We ran DFT-PBE on tetragonal calcium titanium trioxide in I4/mcm (uniaxial strain ∥ [110]: -2%) and found that its harmonic mean of the directional hole effective masses is 0.676 m0, its strain energy is 4.194 meV atom⁻¹ and its uniaxial stress (tension positive) is -5.717 GPa.
We ran DFT-PBE on cubic copper niobium sulfide in P-43m (at the lattice parameters of Cu3VS4) and found that its harmonic mean of the directional hole effective masses is 0.785 m0.
When rhombohedral ordered Hf0.25Zr0.75S2 in R-3m is calculated with DFT-r2SCAN (remark: doubtful: the gap is so narrow that the bands may be inverted), the harmonic mean of the directional hole effective masses is 0.246 m0.
When a 2D sheet of gallium monosulfide (in-plane εxx = εyy = +4.5%) is calculated with DFT (LDA) (remark: doubtful), the harmonic mean of the directional hole effective masses is 1.718 m0.
When Ba3CdV2O9 in P-3m1 is calculated with DFT-PBE (remark: doubtful), the harmonic mean of the directional hole effective masses is 1.083 m0.
When cubic scandium(III) oxide in Ia-3 is calculated with DFT-r2SCAN (remark: doubtful), the harmonic mean of the directional hole effective masses is 1.726 m0.
We ran mBJ on tetragonal Al2 O6 Sr1 Zr1 in I-42m and found that its harmonic mean of the directional hole effective masses is 1.196 m0.
We ran DFT-r2SCAN on cubic Ga1 N4 Y3 in P-43m and found that its harmonic mean of the directional hole effective masses is 1.482 m0.
We ran LAK on monoclinic Al1 Cl8 Ta1 in P2 (remark: doubtful) and found that its harmonic mean of the directional hole effective masses is 4.849 m0.
We ran DFT-PBE on orthorhombic ordered HfGe0.5Si0.5O4 in Cmm2 and found that its harmonic mean of the directional hole effective masses is 2.092 m0.
We ran LDA (VWN) on α-molybdenum(IV) telluride (at p = 0.5 GPa) and found that its harmonic mean of the directional hole effective masses is 1.471 m0.
We ran PW91 on Cu3TaAs2I2 in Cmm2 (-1.5% biaxial strain in the (010) plane) and found that its harmonic mean of the directional hole effective masses is 0.491 m0, its strain energy is 2.426 meV atom⁻¹ and its average in-plane normal stress (+ tensile, − compressive) is -1.071 GPa.
We ran AM05 on trigonal Al2 N3 Sc1 in P3m1 (uniaxial strain ∥ [1-100]: +4.5%) (remark: doubtful) and found that its harmonic mean of the directional hole effective masses is 2.407 m0.
We ran DFT (LDA) on monoclinic ordered Rb3In0.5Al0.5O3 in Cm (remark: doubtful) and found that its harmonic mean of the directional hole effective masses is 6.364 m0.
We ran DFT-PBEsol on rhombohedral lutetium orthoaluminate in R3c (remark: doubtful) and found that its harmonic mean of the directional hole effective masses is 0.885 m0.
We ran DFT (LDA) on trigonal ordered MoSe0.25Te1.75 in P3m1 (uniaxial strain ∥ [1-100]: -0.5%) and found that its harmonic mean of the directional hole effective masses is 1.260 m0, its strain energy is 0.249 meV atom⁻¹ and its uniaxial stress (tension positive) is -0.663 GPa.
When orthorhombic Ba2 O6 Sn1 Ti1 in Amm2 is calculated with GLLB-SC (remark: doubtful), the harmonic mean of the directional hole effective masses is 1.468 m0.
We ran rev-vdW-DF2 on orthorhombic ordered Hf0.25Zr0.5Ti0.25O2 in C222 (uniaxial strain ∥ [100]: -2%) (remark: doubtful) and found that its harmonic mean of the directional hole effective masses is 2.970 m0.
We ran DFT (LDA) on orthorhombic Al2 La1 O6 Y1 in Imm2 (remark: doubtful) and found that its harmonic mean of the directional hole effective masses is 1.003 m0.
When monoclinic ordered In0.5Al0.5N in Cm (uniaxial strain ∥ [010]: +3.6%) is calculated with PBE+D3, the harmonic mean of the directional hole effective masses is 0.445 m0.
When ScGaP2O8 in P-4 (+2% biaxial strain in the (001) plane, other dimensions held) is calculated with DFT-r2SCAN (remark: doubtful), the harmonic mean of the directional hole effective masses is 4.795 m0.
We ran vdW-DF on Sr8Sb4OH2 in I4/mmm and found that its harmonic mean of the directional hole effective masses is 0.434 m0.
We ran rev-vdW-DF2 on SnGeS2 in P1 and found that its harmonic mean of the directional hole effective masses is 0.408 m0 and its energy per atom referenced to the Pmn21 atomic arrangement is -3.354 meV atom⁻¹.
We ran DFT (LDA) on rhombohedral Be1 Hg3 Mg3 Te7 in R3m (remark: doubtful: the gap is so narrow that the bands may be inverted) and found that its harmonic mean of the directional hole effective masses is 0.109 m0.
We ran RPBE on orthorhombic Rb2 Se3 in Cmc2_1 (uniaxial strain ∥ [010]: -2.25%) (remark: doubtful) and found that its harmonic mean of the directional hole effective masses is 1.377 m0.
When rhombohedral Pb6 S7 Sn1 in R-3 is calculated with SCAN (remark: doubtful: the gap is so narrow that the bands may be inverted), the harmonic mean of the directional hole effective masses is 0.104 m0.
We ran DFT-r2SCAN on rhombohedral Ba2 O6 Sr1 W1 in R-3 (remark: doubtful) and found that its harmonic mean of the directional hole effective masses is 2.766 m0.
We ran DFT-PBEsol on rhombohedral Al2 La1 Lu1 O6 in R32 (+2% strain along the [0001] axis, no transverse cell relaxation) (remark: doubtful) and found that its harmonic mean of the directional hole effective masses is 1.701 m0.
We ran DFT-PBEsol on a 2D sheet of molybdenum(IV) selenide and found that its harmonic mean of the directional hole effective masses is 0.644 m0.
We ran DFT-PBE on orthorhombic zinc metasilicate in Imm2 (uniaxial strain ∥ [010]: -2%) and found that its harmonic mean of the directional hole effective masses is 0.969 m0, its strain energy is 3.276 meV atom⁻¹ and its uniaxial stress (tension positive) is -5.507 GPa.
We ran DFT (LDA) on CdZnS2 in P3m1 (+4.5% biaxial strain in the (11-20) plane, other dimensions held) and found that its harmonic mean of the directional hole effective masses is 0.413 m0, its strain energy is 41.79 meV atom⁻¹ and its average in-plane normal stress (+ tensile, − compressive) is 6.273 GPa.
When monoclinic Al2 N4 Zn1 Zr1 in Pm is calculated with DFT-PBEsol (remark: doubtful), the harmonic mean of the directional hole effective masses is 2.268 m0.